{"formula": "clean anatase TiO2(101) surface", "case": "surface Ti atom (bonded to 5 O, and to O of the adsorbate; 0.7 Å below the adsorbate-free surface's top heavy atom) beside intact adsorbed MeOH, coverage 0.86 per nm²", "xc": "r²SCAN+rVV10", "smallest bond length d(Ti–O) [angstrom]": 1.82, "distance from Ti to its farthest bonded O neighbor [angstrom]": 2.06, "titanium–oxygen bond distance to the adsorbate [angstrom]": 2.20}
{"formula": "gas-phase dissociative ionization e⁻ + InMe3(NMe3) → InMe2(NMe3)⁺ + CH3 + 2 e⁻", "xc": "r²SCAN-D4//ωB97X-D3(BJ)", "remark": "not checked against measurements", "0 K thermochemical limit for the reaction [eV]": 7.55}
{"formula": "the reaction Mo(NH3)(CO)2* → Mo(NH3)(CO)* + CO* on Mo/N-terminated β-Mo2N(001)", "xc": "rev-vdW-DF2", "remark": "this method missed its lab check; the surface itself rearranges; no saddle, as the path falls straight to the products", "energy of the highest point on the proposed path relative to the adsorbed reactant [eV]": 0.99}
{"formula": "dissociative electron capture by ZrCl3(NSi2H6) in the gas phase giving ZrCl3 + NSi2H6⁻", "xc": "PBE0-D3(BJ)//ωB97X-D3(BJ)", "remark": "not checked against measurements", "0 K thermochemical limit for the reaction [eV]": 1.68}
{"formula": "amorphous oxide with a metal composition of In:Ga:Zn = 1:1:4", "case": "Zn atom (bonded to 4 O; 2.79 Å from the defect) at an O vacancy (charge +2; the missing O was bonded to 4 Zn; nearest metals Zn at 2.0 Å, Zn at 2.1 Å, Zn at 2.2 Å, Zn at 2.8 Å and Zn at 3.3 Å)", "xc": "DFT (r2SCAN)", "remark": "such values missed their lab check; a learned potential made the glass", "C_Q (e²qQ/h) of ⁶⁷Zn [MHz]": 17.3, "EFG asymmetry parameter η": 0.89}
{"formula": "NiAl", "sg": "Pm-3m, no. 221", "case": "pair of Ti atoms, each substituting for Al,, CsCl type structure, 108-site supercell", "xc": "RPBE on rescaled r²SCAN geometries", "remark": "not checked against measurements; may not be converged with the k-mesh", "Eb of the most stable configuration found (Eb > 0 for attraction) [eV]": 0.037}
{"formula": "gas-phase reaction SiCl3(NHiPr) → SiCl3 + NHiPr", "xc": "CCSD(T)//PBE0-D3(BJ)", "remark": "not checked against measurements", "BDE at 298 K [kJ/mol]": 443.3}
{"formula": "CoSi2", "sg": "Fm-3m", "case": "fluorite-type structure, under a constant hydrostatic pressure of 8 GPa, in shear on (001) along [110], other stresses relaxed, stress and strain counted from the hydrostatic state", "xc": "DFT (r2SCAN)", "remark": "past the first instability in r2SCAN", "interatomic distance of the Si-Si neighbours stretched most by the load at 28% strain in shear [angstrom]": 2.976, "interatomic distance of the Si-Si neighbours stretched most by the load at 31.5% strain in shear [angstrom]": 2.999, "interatomic distance of the Si-Si neighbours stretched most by the load at 35% strain in shear [angstrom]": 3.018, "interatomic distance of the Si-Si neighbours stretched most by the load at 38.5% strain in shear [angstrom]": 3.041, "interatomic distance of the Si-Si neighbours stretched most by the load at 42% strain in shear [angstrom]": 3.070}
{"formula": "hcp Ru(11-20) with a flat, clean surface", "case": "80 Å² surface cell", "xc": "DFT (r2SCAN)", "Δd12/d12 [%]": -7.1}
{"formula": "I-covered Cu(110) at a coverage of 8.4 I atoms/nm², starting from the clean surface", "case": "0.72 nm² cell", "xc": "r²SCAN+rVV10", "remark": "a rebuilt layer, which a real surface needn't reach", "number of cleaved back bonds in the supercell": 10}
{"formula": "RhSi", "sg": "P2_13, no. 198", "case": "free-standing wire, 0.64 nm across and running along [111],, 20 atoms per repeat, as Rh10Si10, 300 K, current along the wire", "xc": "PBEsol on rescaled r²SCAN geometries", "remark": "not checked against measurements", "ballistic conductance at -0.2 eV relative to the Fermi level [G₀]": 3.05, "ballistic conductance at -0.1 eV relative to the Fermi level [G₀]": 1.72, "ballistic conductance at +0.1 eV relative to the Fermi level [G₀]": 1.38, "ballistic conductance at +0.2 eV relative to the Fermi level [G₀]": 0.434}
{"formula": "polar orthorhombic Hf0.5Zr0.5O2 (space group 29) with cation-site Mg at 3.12% and compensating O vacancies on 1.56% of the O sublattice", "case": "(111) film at -3% biaxial strain, one quasi-random Zr16Hf15MgO63 cell, uniform polarization reversal with the polar and spacer layers swapping roles", "xc": "r²SCAN+rVV10", "average volume per cation in the transition-state structure [Å^3]": 32.98, "calculated band gap Eg (at the transition state) [eV]": 4.24}
{"formula": "slab model of the orthorhombic Pca21 Hf0.5Zr0.5O2 (111) surface (free-standing, 5 cation layers)", "case": "polar axis c, Hf and Zr in alternate planes, with 2 × (OH⁻ added on the positive face and H⁺ added on the negative face) per 45 Å² cell", "xc": "r²SCAN+rVV10", "remark": "not checked against measurements; it may have no barrier to the lower form; only metastable", "mean bond distance from O to its 3 nearest-neighbor cations at the surface the polarization points toward [angstrom]": 2.16, "mean Bader charge of 3-coordinate oxygen at the positively polarised face [e]": -1.34, "mean bond distance from O to its 4 nearest-neighbor cations at the surface the polarization points toward [angstrom]": 2.18, "mean Bader charge of 4-coordinate oxygen at the positively polarised face [e]": -1.34, "average M–OH distance for OH bridging 2 metal centers on the P+ side [angstrom]": 2.22, "mean Bader charge of μ_2-OH on the face at the positive end of the polarization [e]": -0.71}
{"formula": "the gas-phase ion-pair formation e⁻ + CuCp(NCMe) → CuCp⁻ + MeCN⁺ + e⁻", "case": "NCMe: acetonitrile", "xc": "r²SCAN-D4//ωB97X-D3(BJ)", "remark": "not checked against measurements; a structure keeps a stray imaginary mode", "0 K thermochemical limit for the reaction [eV]": 12.53}
{"formula": "electron-induced heterolytic cleavage CHF=CF → CHFC⁺ + F⁻ in the gas phase", "case": "parent molecule: 1,2-difluorovinyl radical", "xc": "PBE0-D3(BJ)//ωB97X-D3(BJ)", "remark": "not checked against measurements", "0 K thermochemical limit for the reaction [eV]": 12.28}
{"formula": "H-terminated Si(110) except at the reaction site", "case": "reaction SiH2Cl2(g) → SiH2Cl* + Cl* (dissociative adsorption) at two bonded surface atoms (bare Si and bare Si), 1.25 nm² cell", "xc": "rev-vdW-DF2//r²SCAN+rVV10", "remark": "not checked against measurements", "energy of adsorption before reaction, with negative values for bound states [eV]": -0.39, "reaction energy ΔE, separated reactants → product [eV]": -2.11}
{"formula": "Mo(110)-(2×1) with 0.5 ML of O in threefold hollow sites", "case": "C atom (in C6H16NSi; bonded to H, N and 2 C; one of 2 alike) of reacted SiH3(NiPr2) (split into C6H16NSi (on O) and H (on Mo)), coverage 0.89 per nm²", "xc": "r²SCAN+rVV10", "remark": "other products may be lower", "bond distance R(C–H) [angstrom]": 1.09, "bond distance R(C–N) [angstrom]": 1.48, "min. C-C bond distance [angstrom]": 1.52, "upper end of the C–C bond-length range [angstrom]": 1.53, "height above the topmost non-hydrogen atom of the adsorbate-free surface [angstrom]": 3.0}
{"formula": "gaseous Hf(NO3)4", "case": "from the crystal with space group P21/c, 4 formula units per primitive cell, hypothetical packing copied from the Ti analogue", "xc": "rev-vdW-DF2", "dipole moment μ [D]": 0.00, "lowest harmonic vibrational frequency [cm⁻¹]": 46, "average hafnium–oxygen bond length [angstrom]": 2.189}
{"formula": "gas-phase reaction MoO2 → MoO + O", "xc": "a collision-limit estimate on PBE0-D3(BJ)", "remark": "not checked against measurements", "common logarithm of an upper bound on the high-pressure-limit rate constant in s⁻¹ at 200 °C": -50.0, "common logarithm of an upper bound on the high-pressure-limit rate constant in s⁻¹ at 300 °C": -38.4, "common logarithm of an upper bound on the high-pressure-limit rate constant in s⁻¹ at 400 °C": -30.2}
{"formula": "Rh", "sg": "Fm-3m, no. 225", "case": "N interstitial at the (111) intrinsic stacking fault", "xc": "PBEsol on r²SCAN geometries", "remark": "not checked against measurements", "E_seg at the most favorable fault site, negative for attraction to the fault [eV]": 0.132, "ΔE_seg (most favorable site near the fault, negative = segregation favored) [eV]": 0.002}
{"formula": "neutral Na atom interacting with a neutral V atom in vacuum", "case": "lowest electronic state found, relative to the separate atoms", "xc": "scalar-relativistic LDA", "remark": "not checked against measurements", "pair potential V(r) at r = 0.15 Å [eV]": 8940.2, "pair potential V(r) at r = 0.2 Å [eV]": 5105.2, "pair potential V(r) at r = 0.25 Å [eV]": 3189.8, "pair potential V(r) at r = 0.3 Å [eV]": 2149.6, "pair potential V(r) at r = 0.35 Å [eV]": 1525.4, "pair potential V(r) at r = 0.4 Å [eV]": 1073.2}
{"formula": "amorphous SiO2 with 4.1 OH per nm²", "case": "etch step (*O)2SiF2 + H(g) → (*O)SiF2• + *OH (H• breaking the Si-O back bond, from the O side; once the site has reacted with 1 HF), at a site with one Si that starts bonded to F at 1.57, F at 1.58, O at 1.60 and O at 1.61 Å, whose 1.61 Å bond breaks, 1.45 nm² cell", "xc": "r²SCAN+rVV10", "remark": "one patch of a glass that a learned potential made; one site of one small amorphous model; the surface is metastable, as it has a lower form", "calculated electronic gap of the starting thin slab model, counting surface states [eV]": 6.33, "calculated E_gap (thin slab, incl. surface states, TS) [eV]": 2.33, "calculated band gap of the thin slab with adsorbed products, including surface states [eV]": 2.74}
{"formula": "F_O in low-density a-InGaZnO4 (4.75 g/cm³)", "case": "at an O site originally bonded to Ga at 1.80 Å, Zn at 1.91 Å, Zn at 2.10 Å", "xc": "HISS", "remark": "a learned potential made the glass; not checked against measurements; one site in one model", "transition level (+/−) below Ec [eV]": -0.28}
{"formula": "HfO2/SiO2 (both amorphous) between (001)-oriented TiN electrodes with O added at an areal density of 1.7 nm⁻²", "case": "Ti atom (bonded to 1 O at 1.89 Å and 6 N at 2.05 to 2.34 Å; bonded to the added O; 2.1 Å into the electrode from the electrode's outer plane against the amorphous HfO2) at interstitial O (3.2 Å into the electrode from the electrode's outer plane against the amorphous HfO2) in a stack", "xc": "LAK ΔSCF on r²SCAN geometries", "remark": "atoms' shifts narrowly missed their lab check; one small model of the interface", "Ti 2p core-level shift relative to the same atom in the defect-free structure [eV]": 0.27}